Simulation summary

adsorbed CH3N(CH2)CH3 on Al-terminated NiAl(100) by rev-vdW-DF2 → d_min(C–Al), adsorbate C to surface Al 2.05 Å, d_min(N–Al), adsorbate N to surface Al 2.10 Å, longest carbon-nitrogen bond length in the adsorbate 1.53 Å
CH2CCHNH adsorbed on Al/Cu-terminated θ-CuAl2(101) by rev-vdW-DF2 → d_min(C–Al), adsorbate C to surface Al 2.02 Å, d_min(C–Cu), adsorbate C to surface Cu 2.03 Å, d_min(N–Al), adsorbate N to surface Al 1.88 Å, longest carbon-hydrogen bond length in the adsorbate 1.11 Å, longest C-C bond length in the adsorbate 1.52 Å, r(C–N) within the adsorbate 1.35 Å
HCN adsorbed on Al/Ir-terminated IrAl(110) precovered with 15.6 Al per nm², 1.02 nm² cell by rev-vdW-DF2 → d_min(C–Al), adsorbate C to surface Al 1.99 Å, d_min(N–Al), adsorbate N to surface Al 1.84 Å, r(C–H) within the adsorbate 1.10 Å, r(C–N) within the adsorbate 1.55 Å
adsorbed CH2NH2 on Al-terminated Ni2Al3(10-11) by rev-vdW-DF2 → d_min(C–Al), adsorbate C to surface Al 2.06 Å, d_min(N–Al), adsorbate N to surface Al 2.05 Å, r(C–H) within the adsorbate 1.10 Å, r(C–N) within the adsorbate 1.52 Å, r(N–H) within the adsorbate 1.03 Å